According to DFT-r2SCAN, an O atom (bonded to 3 In; 3.39 Å from the defect) at interstitial H (charge -1; as a hydroxyl; nearest metals Zn at 2.1 Å, In at 2.5 Å, In at 2.5 Å, In at 2.6 Å and In at 3.2 Å) in amorphous oxide of In and Zn in the atomic ratio 5:1 (remark: such values missed their lab check; a learned potential made the glass; it may ionize in a larger cell; metals trap two of the electrons, and in HSE06 such forms are almost never as stable as charge +1) has a quadrupole coupling C_Q of ¹⁷O of 3.03 MHz and a field-gradient asymmetry η of 0.60. At the LAK on r2SCAN geometries level, an O atom (bonded to 3 In and 1 Ga at 1.86 to 2.45 Å) in non-crystalline InGaZnO₄ formed by cooling at 270 kelvin per picosecond (defect-free quenched configuration #1) (remark: such values missed their lab check; a learned potential made the glass) shows a quadrupole coupling C_Q of ¹⁷O of 2.91 MHz. According to DFT-r2SCAN, an O atom (bonded to 3 Ga; to 4 Ga without the defect; 2.62 Å from the defect) at interstitial H (charge -1; as H on metal; nearest metals Ga at 1.6 Å, Ga at 2.3 Å, Ga at 2.6 Å, Ga at 2.7 Å and Ga at 3.1 Å) in Ga₂O₃ in the amorphous phase (remark: such values missed their lab check; a learned potential made the glass; usually not the lowest form at this charge; includes a lasting rearrangement of the glass) has a quadrupole coupling C_Q of ¹⁷O of 4.59 MHz and a field-gradient asymmetry η of 0.64. According to LAK on r2SCAN geometries, an O atom (bonded to 4 Zn; 2.62 Å from the defect) at interstitial H (charge -1; as H on metal; nearest metals Zn at 1.7 Å, Zn at 1.7 Å, In at 2.6 Å, Zn at 2.8 Å and Zn at 3.0 Å) in amorphous oxide of In and Zn in the atomic ratio 1:3 (remark: such values missed their lab check; a learned potential made the glass; usually not the lowest form at this charge; includes a lasting rearrangement of the glass) has a quadrupole coupling C_Q of ¹⁷O of 2.92 MHz. At the DFT-r2SCAN level, an O atom (bonded to 2 In and 1 Zn; to 3 In and 1 Zn without the defect; 2.30 Å from the defect) at an O vacancy (charge +2; the missing O was bonded to 3 In and 1 Zn; nearest metals In at 2.5 Å, In at 2.5 Å, In at 2.6 Å, Zn at 2.7 Å and In at 3.3 Å) in amorphous In-Ga-Zn oxide (In:Ga:Zn = 10:1:1) (remark: such values missed their lab check; a learned potential made the glass) shows a quadrupole coupling C_Q of ¹⁷O of 4.68 MHz and a field-gradient asymmetry η of 0.39. According to DFT-r2SCAN, an O atom (bonded to 3 In; 3.14 Å from the defect) at an O vacancy (charge 0; the missing O was bonded to 2 In and 1 Ga; nearest metals In at 1.7 Å, In at 1.8 Å, Ga at 2.4 Å, In at 3.0 Å and Ga at 3.4 Å) in In-Ga-Zn oxide (amorphous, 3:2:1 metal atomic ratio) (remark: such values missed their lab check; a learned potential made the glass; the sign means little, as η is near 1) has a quadrupole coupling C_Q of ¹⁷O of 4.69 MHz and a field-gradient asymmetry η of 0.95. At the DFT-r2SCAN level, an O atom (bonded to 2 Ga and 2 Zn; 3.26 Å from the defect) at an O vacancy holding two H (charge +2; as one H on metal and a hydroxyl; the missing O was bonded to 1 Ga and 3 Zn; nearest metals Ga at 1.9 Å, Zn at 1.9 Å, Zn at 2.1 Å, Zn at 2.8 Å and Zn at 3.3 Å) in amorphous Ga-Zn oxide (Ga:Zn = 1:2) (remark: such values missed their lab check; a learned potential made the glass) shows a quadrupole coupling C_Q of ¹⁷O of 1.98 MHz and a field-gradient asymmetry η of 0.84. At the DFT-r2SCAN level, an O atom (bonded to 1 In and 2 Ga at 1.80 to 2.10 Å) in amorphous In-Ga-Zn oxide (In:Ga:Zn = 2:2:1) (defect-free, quenched sample 1) (remark: such values missed their lab check; a learned potential made the glass) shows a quadrupole coupling C_Q of ¹⁷O of 5.11 MHz and a field-gradient asymmetry η of 0.65.